Simulation summary

Formula, Functional, Remark, log10 k_HPL at 100 °C (k in cm³/molecule/s), log10 k_HPL at 200 °C (k in cm³/molecule/s), log10 k_HPL at 300 °C (k in cm³/molecule/s), log10 k_HPL at 400 °C (k in cm³/molecule/s)
the gas-phase ligand exchange BBr(CH2CH3)2 + Zn(C2H5)2 → B(CH2CH3)3 + Zn(C2H5)Br, transition-state theory with Eckart tunneling on r2SCAN-D4//ωB97X-D3(BJ), "not checked against measurements; overstated, as the saddle lies below the reactants", -16.3, -16.3, -16.3, -16.2